Calculated properties

Hf<sub>5</sub>In<sub>2</sub>(100) (No. 12), film 18.9 angstroms in thickness
functional: DFT-HSE06
theoretical band gap: 0.00 eV

Ba<sub>2</sub>SrB<sub>2</sub>O<sub>6</sub> (No. 166), Y on the Sr site (Y<sub>Sr</sub>), 1 of 4 replaced
functional: DFT (LDA)
remark: doubtful
net spin moment of the cell: 0.398 μB
largest spin moment on one atom: 0.007 μB

BaNiO2 (Cmcm, #63), (100) facet, 11.3-Å-thick slab
functional: r²SCAN+rVV10
surface energy: 1.42 J/m2

Ce<sub>2</sub>Ni<sub>2</sub>Sn (No. 71)
functional: DFT-PBEsol
formation energy: -0.47 eV/atom

M-type lutetium orthotantalate, P on the O site (P<sub>O</sub>) (3-fold site), 1 of 16 replaced
functional: DFT (LDA)
net spin moment of the cell: 1 μB
largest spin moment on one atom: 0.276 μB

CoBr2 (P-3m1), sheet, 2 layers
functional: mTASK
electron affinity: 4.17 eV

La<sub>8</sub>Ir<sub>3</sub>RhAu<sub>3</sub> (No. 166), neutral vacant Ir site (Va<sub>Ir</sub>), 30-atom supercell, elemental reference states
functional: BLYP
remark: doubtful: it includes the strain energy of another functional's geometry
formation energy: 2.22 eV

Ni<sub>2</sub>CuIn (No. 139)
functional: DFT-r2SCAN
density of states within about 0.2 eV of the Fermi level: 0.348 states/eV per atom
mean Fermi velocity: 6.894 10⁵ m/s

Sr2AgGa3Al4 (P-4m2)
functional: DFT-PBEsol
remark: doubtful
density of states within about 0.4 eV of the Fermi level: 0.259 states/eV per atom

tusionite (MnB<sub>2</sub>SnO<sub>6</sub>), Ga on the B site (Ga<sub>B</sub>), 1 of 8 replaced
functional: PBEsol+DMFT
largest lasting moment of a d shell in the paramagnet: 4.880 μB
largest instantaneous moment of a d shell: 4.892 μB

MnCoTe<sub>2</sub> (No. 115), atomically thin sheet, 3 monolayers
functional: rVV10
cleavage energy: 0.60 J/m2

Sr<sub>5</sub>MgIn<sub>4</sub> (No. 123)
functional: PET-OMat-S (machine-learned potential)
remark: doubtful: it relaxed to a cell whose proportions differ from the given one's by over 8%
formation energy: -0.37 eV/atom

BaGaAlTe<sub>4</sub>, (100)-oriented slab, approximately 8 Å thick, indexed in the ordered unit cell, with S on the outermost Te sites
functional: DFT (LDA)
theoretical smallest direct gap: 2.133 eV

BaCuSnSb (P21/m), neutral Cu interstitial, 32-atom cell, from the pure elements
functional: DFT-PBEsol
formation energy: 0.90 eV

FeWO<sub>4</sub>Cl (No. 129)
functional: DD-RSH-CAM
remark: not the ground state
theoretical widest gap near the Fermi level: 4.953 eV
theoretical gap between filled and empty levels: 4.953 eV
largest spin moment on one atom: 4.356 μB

Y8Ge5Te (I-4), Sb substituting for Ge (site 1 of 2), 1 in 10
functional: DFT-HSE06
density of states within about 0.4 eV of the Fermi level: 0.653 states/eV per atom

NbW<sub>4</sub>Mo (No. 35)
functional: HISS
theoretical band gap: 0.00 eV

ordered Zr<sub>0.75</sub>Ti<sub>0.25</sub>Se<sub>2</sub> (No. 164)
functional: OFR2
remark: doubtful: it includes the strain energy of another functional's geometry
energy of mixing from TiSe2 and ZrSe2 in the P-3m1 structure: 13.93 meV/atom

CsRbY<sub>2</sub>Se<sub>4</sub>(11-20) (No. 187), film 10.4 angstroms in thickness
functional: DFT-r2SCAN
ionization potential: 4.28 eV

ordered Sn<sub>1.5</sub>Si<sub>1.5</sub>N<sub>4</sub> (No. 5), neutral vacant N site (Va<sub>N</sub>) (site 3 of 4), 28-atom simulation cell
functional: r²SCAN0
remark: doubtful
theoretical widest gap near the Fermi level: 1.982 eV

CaPdPtGe<sub>2</sub> (No. 119)
functional: HISS
density of states within about 0.4 eV of the Fermi level: 0.383 states/eV per atom

Ni<sub>3</sub>Cu(110) (No. 123), film 3.5 angstroms in thickness
functional: PBEsol+DMFT
largest lasting moment of a d shell in the paramagnet: 0.583 μB
largest instantaneous moment of a d shell: 1.035 μB
mass enhancement of the quasiparticles: 4.381

BaCaCdAsBi (No. 36)
functional: DFT-r2SCAN
lattice constant a: 4.614 Å
lattice constant b: 18.81 Å
lattice constant c: 7.329 Å
density: 5.991 g/cm³
mean distance to the nearest neighbour: 3.015 Å
shortest distance between two atoms: 2.823 Å

rutile plumbic oxide, Sr on the Pb site (Sr<sub>Pb</sub>), 1 of 8 replaced
functional: DFT-HSE06
theoretical gap between filled and empty levels: 0.000 eV
net spin moment of the cell: 2 μB
largest spin moment on one atom: 0.479 μB